First-principles data

Pd₂ScF₈ in C2/m, #12 by DFT (r2SCAN) -> net moment 0.00 μB per atom
MnFeRuGa in Cm, #8 by DFT (r2SCAN) -> net moment 0.00 μB per atom
KNaCuP2O7 in P21/c by DFT (r2SCAN) -> net moment 0.00 μB per atom
Ba₇Pt₂Au₂In in I4/mmm, #139 by DFT (r2SCAN) -> net moment 0.00 μB per atom
EuCd(OH)₂Cl₂ in P3m1, #156 by DFT (r2SCAN) -> net moment 0.86 μB per atom
Li₂CeSnS₄ in P2/m, #10 by DFT (r2SCAN) -> net moment 0.09 μB per atom
Y5Ni2Sn in I4/mcm by DFT (r2SCAN) -> net moment 0.04 μB per atom
Ti₂MnCo₉ in R3m, #160 by DFT (r2SCAN) -> net moment 1.22 μB per atom
CoNi6Zn in P4/mmm by DFT (r2SCAN) -> net moment 0.72 μB per atom
NbNiIr₂ in P4/mmm, #123 by DFT (r2SCAN) -> net moment 0.17 μB per atom
Ag₂AuV₃S₆ in P-62m, #189 by DFT (r2SCAN) -> net moment 0.00 μB per atom
AgMnTe₃ in R-3, #148 by r²SCAN+rVV10 -> net moment 0.52 μB per atom
K4NpF10 in I4/m by DFT (r2SCAN) -> net moment 0.07 μB per atom
K₂Np₂S₅ in Cmce, #64 by DFT (r2SCAN) -> net moment 0.67 μB per atom
Ba₇Ga(BO₃)₆ in R-3, #148 by DFT (r2SCAN) -> net moment 0.03 μB per atom
Sc₂MnRu₅Si₂ in P4/mbm, #127 by DFT (r2SCAN) -> net moment 0.00 μB per atom
Y2Ru2Zn in Immm by DFT (r2SCAN) -> net moment 0.11 μB per atom
Li₂CuRhF₈ in Cmmm, #65 by DFT (r2SCAN) -> net moment 0.17 μB per atom
Mn₂Pt₉Zn in P4/mmm, #123 by DFT (r2SCAN) -> net moment 0.75 μB per atom
PbCuHgO4 in Imma by r²SCAN+U -> net moment 0.00 μB per atom
Cr₃P in Pm-3n, #223 by DFT (r2SCAN) -> net moment 0.00 μB per atom
Sc2MnSi2 in C2/m by DFT (r2SCAN) -> net moment 0.00 μB per atom
Ti₂Nb in Pmmn, #59 by DFT (r2SCAN) -> net moment 0.00 μB per atom
Ta₅Mn in P4/mmm, #123 by DFT (r2SCAN) -> net moment 0.00 μB per atom
Li₄CeSc₃Se₈ in R-3m, #166 by DFT (r2SCAN) -> net moment 0.06 μB per atom
SrVGe₃ in P6₃/mmc, #194 by DFT (r2SCAN) -> net moment 0.00 μB per atom
MgMnPtO6 in P-31c by DFT (r2SCAN) -> net moment 0.11 μB per atom
dhcp Y in P63/mmc by DFT (r2SCAN) -> net moment 0.00 μB per atom
Gd(SH)₂Br in P2₁/m, #11 by r²SCAN+rVV10 -> net moment 1.17 μB per atom
Li₂CaEuF₈ in I-4, #82 by DFT (r2SCAN) -> net moment 0.42 μB per atom
LiCdPuO5 in C2/c by DFT (r2SCAN) -> net moment 0.00 μB per atom
SrCu(SeO₃)₂ in C2/c, #15 by DFT (r2SCAN) -> net moment 0.00 μB per atom